First-principles data

formula, symmetry, system, method, remark, result
GaLi2, Cmcm, "r2SCAN-relaxed structure, c < a < b", hybrid DFT (HSE06), -, "product of bulk resistivity and electron mean free path for current along a, with constant mean free path 17.0 ×10⁻¹⁶ Ω m²; resistivity–mean free path product for transport along b, constant-λ approximation 21.4 ×10⁻¹⁶ Ω m²; ρ₀λ product along c (constant mean free path approximation) 11.9 ×10⁻¹⁶ Ω m²; ρ×λ figure of merit (constant mean free path, from the isotropic average of the conductivity tensor) 15.8 ×10⁻¹⁶ Ω m²"
a-Al2O3 with a surface OH coverage of 7.2 per nm², -, "reaction [C4H12NSi]* + Mo(PhEt)2 → [C4H12NSi]Mo(PhEt)* + PhEt (Mo(PhEt)2 = bis(ethylbenzene)molybdenum) at a full inhibitor layer of bis(dimethylamino)dimethylsilane (bound by SiMe2(NMe2)2 + H* → SiC4H12N* + C2H7N; 1.8 per nm²), less one molecule per cell,, supercell area of 1.11 nm²", optB88-vdW//r2SCAN+rVV10, "not checked against measurements; crowded by its periodic images; from a constrained structure, not a true saddle; one patch of a glass that a learned potential made; the slab has a lower form", ΔE‡ (from the adsorbed state) 3.06 eV
heavily doped InGaZnO4 (R3m) in which 1.4×10²¹ germanium atoms per cm³ replace 11.1% of the gallium atoms, -, "non-SOC calculation, crystal with distinct Ga and Zn layers, ordered array of charge-neutral dopants, undoped lattice constants from r2SCAN", TASK on r2SCAN geometries, not checked against measurements, "band velocity at the Fermi surface normalized to the undoped band's (corrected for the dopant array's band folding) 1.01; spectral weight of the unfolded band at the Fermi surface 96 %; fraction of the band's weight on germanium at the Fermi surface 5.0 %; projection of the pristine host band onto the atom the dopant replaces, at the Fermi surface 2.1 %"
aqueous cleavage of the Si-H bond of Si(SiH3)(PH2)(OH)-H (a cluster model of silicon with phosphorus) by water, -, "associative pathway in pure water, 3 extra explicit H2O", PBE0-D3(BJ)/SMD//B3LYP-D4, this method missed its lab check, "Gibbs free energy of the reactant complex relative to the separated reactants at 25 °C 6.8 kJ/mol; Gibbs free energy of the intermediate (adduct) relative to the separated reactants at 25 °C 76.1 kJ/mol; free energy of the second transition state (Si–H bond breaking and hydrogen transfer) with respect to the isolated reactants at 25 °C 86.3 kJ/mol; relative free energy of the product complex (PC) at 25 °C, with the sum of the isolated reactants set to zero -60.1 kJ/mol"